Computed values

BH adsorbed on Rh(111) by rev-vdW-DF2 => d(B_ads–Rh_surf), shortest 2.07 Å, intra-adsorbate B–H bond length 1.21 Å